Calculated properties

Formula; Symmetry; Case; Theory; Result; experiment
Ti2SiN; P63/mmc; -; r²SCAN; "theoretical density 4.66 g/cm^3; E_compound − E_competing phases 63 meV per atom; density of states at the Fermi level 0.34 per eV per atom"; -
barium iridium phosphide (BaIr₂P₂); I4/mmm, No. 139; -; GGA-PBEsol; "theoretical density 9.99 g/cm^3; density of states at the Fermi level 0.53 per eV per atom"; -
cubic K₂SiF₆; -; -; r²SCAN; "theoretical density 2.82 g/cm^3; E_compound − E_competing phases -73 meV per atom; cohesive energy (E_coh) 4.71 eV atom⁻¹"; density 2.665 g/cm³ (cubic, 290 K)
Zr-Ti-Al compound ZrTiAl₄; R-3m, No. 166; -; r²SCAN; "theoretical density 4.08 g/cm^3; cohesive energy (E_coh) 4.61 eV atom⁻¹; density of states at the Fermi level 0.212 per eV per atom"; -
MnGe₃Te₄; R3m, No. 160; -; r²SCAN+rVV10; "theoretical density 6.21 g/cm^3; E_compound − E_competing phases 36 meV per atom; cohesive energy (E_coh) 3.36 eV atom⁻¹"; -
hafnium chloride (Hf₃Cl₁₀); C2/m, No. 12; -; r²SCAN+rVV10; "theoretical density 3.77 g/cm^3; E_compound − E_competing phases 71 meV per atom; cohesive energy (E_coh) 4.58 eV atom⁻¹"; -
Hf-Nb-Pt compound Hf₄Nb₃Pt; P4/mmm, No. 123; -; r²SCAN; "theoretical density 12.76 g/cm^3; cohesive energy (E_coh) 6.51 eV atom⁻¹; density of states at the Fermi level 1.46 per eV per atom"; -
rhodium thallium phosphide (Rh₂TlP₂); I4/mmm, No. 139; -; r²SCAN; "theoretical density 7.84 g/cm^3; E_compound − E_competing phases 84 meV per atom; cohesive energy (E_coh) 4.50 eV atom⁻¹; density of states at the Fermi level 0.33 per eV per atom"; -
zirconium niobium antimonide (Zr₈Nb₂Sb₇); P-31m, No. 162; -; GGA-PBEsol; "theoretical density 8.18 g/cm^3; density of states at the Fermi level 0.69 per eV per atom"; -
potassium rhodium germanide (K₃RhGe); P2₁/m, No. 11; -; r²SCAN; "theoretical density 2.12 g/cm^3; E_compound − E_competing phases 17 meV per atom; cohesive energy (E_coh) 2.64 eV atom⁻¹; density of states at the Fermi level 0.46 per eV per atom"; -
KTlBi2S4; P2/m; -; r²SCAN+rVV10; "theoretical density 6.12 g/cm^3; E_compound − E_competing phases -1 meV per atom; cohesive energy (E_coh) 3.31 eV atom⁻¹"; -
MgGe₂As₂Se₂; P-3m1, No. 164; -; r²SCAN+rVV10; "theoretical density 4.75 g/cm^3; E_compound − E_competing phases 43 meV per atom; cohesive energy (E_coh) 3.55 eV atom⁻¹"; -
Eu₃MgSi₂O₈; C2/c, No. 15; -; r²SCAN; "theoretical density 6.19 g/cm^3; E_compound − E_competing phases -3 meV per atom; cohesive energy (E_coh) 6.08 eV atom⁻¹"; -
sodium lanthanum oxide (NaLaO₂); Fd-3m, No. 227; -; r²SCAN; "theoretical density 4.86 g/cm^3; E_compound − E_competing phases 67 meV per atom; cohesive energy (E_coh) 5.50 eV atom⁻¹"; -
HgICl; Pmmn, No. 59; -; r²SCAN+D4; "theoretical density 5.96 g/cm^3; E_compound − E_competing phases 34 meV per atom"; -
lithium bromosodalite (Li₄Al₃Si₃O₁₂Br); -; -; r²SCAN+rVV10; "theoretical density 2.56 g/cm^3; E_compound − E_competing phases 2 meV per atom; cohesive energy (E_coh) 5.90 eV atom⁻¹"; -
Ta-Nb-Al compound Ta₆NbAl; Pm-3, No. 200; -; r²SCAN; "theoretical density 14.02 g/cm^3; E_compound − E_competing phases 49 meV per atom; cohesive energy (E_coh) 7.30 eV atom⁻¹; density of states at the Fermi level 0.76 per eV per atom"; -
K₃SbBr₆; R-3, No. 148; -; r²SCAN+rVV10; "theoretical density 3.22 g/cm^3; cohesive energy (E_coh) 2.89 eV atom⁻¹"; -
KBr₂Cl; P2₁/m, No. 11; -; r²SCAN; "theoretical density 2.71 g/cm^3; E_compound − E_competing phases 5 meV per atom; cohesive energy (E_coh) 2.32 eV atom⁻¹"; -
Tc-Al compound Tc₂Al₃; P-3m1, No. 164; -; r²SCAN; "theoretical density 5.59 g/cm^3; density of states at the Fermi level 0.80 per eV per atom"; density 6.022 g/cm³ (X-ray)
GaSiP; P3m1, No. 156; -; r²SCAN; "theoretical density 3.53 g/cm^3; E_compound − E_competing phases 22 meV per atom; cohesive energy (E_coh) 3.96 eV atom⁻¹"; -
Ac₂Th₂O₆Te; I4/mmm, No. 139; -; r²SCAN; "theoretical density 9.13 g/cm^3; E_compound − E_competing phases 35 meV per atom; cohesive energy (E_coh) 7.22 eV atom⁻¹"; -
Sc3Sb; Pm-3m; -; r²SCAN; "theoretical density 4.68 g/cm^3; E_compound − E_competing phases 100 meV per atom; cohesive energy (E_coh) 4.23 eV atom⁻¹; density of states at the Fermi level 0.70 per eV per atom"; -
Li2ZnSiO4; Pmn21; -; r²SCAN; "theoretical density 3.54 g/cm^3; E_compound − E_competing phases -36 meV per atom; cohesive energy (E_coh) 5.08 eV atom⁻¹"; -
potassium gold hydride (K₂AuH₂); I4/mmm, No. 139; -; r²SCAN+rVV10; "theoretical density 3.41 g/cm^3; E_compound − E_competing phases 62 meV per atom; cohesive energy (E_coh) 2.30 eV atom⁻¹; density of states at the Fermi level 0.30 per eV per atom"; -
CaZrF6; P42/m; no spin; r²SCAN; "theoretical density 3.99 g/cm^3; cohesive energy (E_coh) 5.77 eV atom⁻¹"; -
Ga2O3; R3m; -; r²SCAN+rVV10; "theoretical density 5.68 g/cm^3; cohesive energy (E_coh) 4.92 eV atom⁻¹"; "Ga2O3 (α, R-3c): density 6.44 g/cm³ (X-ray density); Ga2O3 (β, monoclinic, C2/m): cohesive energy 4.9031 eV per atom (0 K)"
bismuth chloride (BiCl); C2/m, No. 12; -; r²SCAN; "theoretical density 6.11 g/cm^3; E_compound − E_competing phases 25 meV per atom; cohesive energy (E_coh) 2.53 eV atom⁻¹"; -
Y-Pa-Pt compound YPaPt₄; Amm2, No. 38; -; r²SCAN; "theoretical density 15.70 g/cm^3; E_compound − E_competing phases 26 meV per atom; cohesive energy (E_coh) 6.71 eV atom⁻¹; density of states at the Fermi level 0.66 per eV per atom"; -
Pt3Hg2Tl; P6/mmm; -; GGA-PBEsol; "theoretical density 15.92 g/cm^3; density of states at the Fermi level 0.341 per eV per atom"; -
RaB2S4; I4; -; r²SCAN+rVV10; "theoretical density 4.18 g/cm^3; cohesive energy (E_coh) 4.90 eV atom⁻¹"; -
Sr4NiPdCu2; Pm; -; r²SCAN; "theoretical density 4.28 g/cm^3; E_compound − E_competing phases 19 meV per atom; cohesive energy (E_coh) 3.16 eV atom⁻¹; density of states at the Fermi level 0.68 per eV per atom"; -